PtAg$_2$In in I$\bar{4}$m2, #119
functional: HSE06
computed energy gap: 0.0 eV

Ca$_3$SnF$_2$ in Cmcm, #63, biaxially strained by +0.8% in the (001) plane
functional: GGA-PBEsol
computed energy gap: 1.0 eV

YCdIn$_2$ in C2/m, #12
functional: MACE-MPA-0 (machine-learned potential)
atomic volume: 25 Å^3/atom

SrMgPO$_4$F in C2/c, #15
functional: GGA-PBEsol
remark: without LO-TO splitting
highest phonon wavenumber at q = 0 (without LO–TO splitting): 1027 cm⁻¹

Ca$_4$YScTe$_6$ in C2/m, #12
functional: r²SCAN
lowest zone-centre optic mode frequency (negative when imaginary): 71.07 cm⁻¹

SrBeSi$_2$As$_4$ in I$\bar{4}$, #82
functional: r²SCAN
remark: doubtful: the gap is so narrow that the bands may be inverted
CBM effective mass: 0.10 m₀

Ta2CO in P-3m1
functional: HSE06
computed energy gap: 0.0 eV

BiSb3Se4Te2 in R3m
functional: MVS
CBM effective mass: 0.17 m₀

orthorhombic tridymite (silica) in C222$_1$, #20
functional: GGA-PBEsol
lowest zone-centre optic mode frequency (negative when imaginary): 40.92 cm⁻¹

15R-zinc sulfide in R3m, #160, uniaxial strain ∥ [11$\bar{2}$0]: +1.2%
functional: r²SCAN
computed smallest valence-to-conduction band gap at the same k-point: 2.717 eV
experimental value: unstrained ZnS (sphalerite, F-43m): band gap = 3.54 eV (298 K)

InGaBP3 in Imm2
functional: GGA-PBEsol
atomic volume: 18 Å^3/atom

Au$_2$In$_2$Sb in P$\bar{3}$m1, #164, uniaxial strain ∥ [11$\bar{2}$0]: -1.5%
functional: r²SCAN
atomic volume: 24 Å^3/atom